DFT results

Formula & Symmetry & Method & Result \\
\hline
Ba$_2$Zn$_7$Ga & P$\bar{4}$m2, tetragonal & DFT-r2SCAN & Ba 5d contribution to N(E$_F$) in states per eV per Ba atom 1.26; Zn 3d contribution to N(E$_F$) in states per eV per Zn atom 0.008; Ga 4s contribution to N(E$_F$) in states per eV per Ga atom 0.060; Ga 4p contribution to N(E$_F$) in states per eV per Ga atom 0.68 \\
K$_3$PuO$_4$ & Cmmm, orthorhombic & DFT-r2SCAN & energy offset ΔE to the next same-spin valence band 0.00 eV \\
Na(NH$_3$)I & P2$_1$/m, monoclinic & r2SCAN+rVV10 & average Bader charge of Na 0.86 e; average Bader charge of N -1.19 e; average Bader charge of H 0.38 e; average Bader charge of I -0.82 e \\
BiRhTe & P2$_1$3, cubic & r2SCAN shifted to the HSE06 gap + SOC & direct absorption coefficient at 589 nm 73 per μm; maximum theoretical PV efficiency for a 0.5-micrometer-thick absorber (direct absorption only) 4.3 % \\
Hf2SnSb3 & P-4m2 & DFT-r2SCAN & ΔE$_f$ -0.4 eV per atom \\
YCu$_3$Ni$_4$O$_{12}$ & Im$\bar{3}$, cubic & r2SCAN+U & Y 4d contribution to N(E$_F$) in states per eV per Y atom 0.016; Cu 3d contribution to N(E$_F$) in states per eV per Cu atom 0.073; Ni 3d contribution to N(E$_F$) in states per eV per Ni atom 0.22; O 2p contribution to N(E$_F$) in states per eV per O atom 0.18 \\
Fe$_2$Ta$_2$O$_7$ & C2/m, monoclinic & r2SCAN+U & Néel temperature 6.2 K; mean-field ordering temperature 12 K; Weiss temperature θ$_W$ -10 K; spin wave (SW) bandwidth W$_{SW}$ 2.0 meV; largest spin-wave velocity 0.67 km s⁻¹; minimum spin-wave velocity 0.20 km s⁻¹ \\
BaAg$_2$F$_6$ & C2/c, monoclinic & DFT-r2SCAN & electron effective mass m* 32.00 m₀ \\
perovskite-type SmRh$_3$B & - & DFT-r2SCAN & B$_0$ 190 GPa \\
Zr$_2$V$_3$W & R$\bar{3}$m, rhombohedral & DFT-r2SCAN & net spin magnetisation including spin-orbit coupling 0.30 μB per formula unit \\
CaLa$_2$Au & Cmcm, orthorhombic & DFT-r2SCAN & CIELAB lightness L* 84; redness (a*) -2; yellowness (b*) 9; C* 10 \\
YPa$_2$O$_6$ & Immm, orthorhombic & DFT-r2SCAN & J$_s$ 0.098 T; spin polarization at the Fermi level 96 % \\